## Te in P212121, (010) surface, 8.5 Å film
WC results
calculated electronic band gap: 0.30 eV
measured: bulk Te (P3121): band gap 0.33 eV (0 K)

## BaPd8P2 in C2/m, neutral point defect V_{P}, 33-atom host supercell, chemical potentials taken from the elemental phases
HSE06 results
remark: doubtful: it includes the strain energy of another functional's geometry
E_form: 3.18 eV